Simulation summary

Ga2AlN3 [P3m1], +1% biaxial strain in the (0001) plane / PET-OMAD-S (machine-learned potential) / average lattice thermal conductivity at room temperature 109.8 W m-1 K-1 / κph(300 K) perpendicular to the c axis 122.4 W m-1 K-1 / lattice thermal conductivity in the c direction at room temperature 84.70 W m-1 K-1 / directionally averaged lattice thermal conductivity at room temperature without isotope scattering 119.9 W m-1 K-1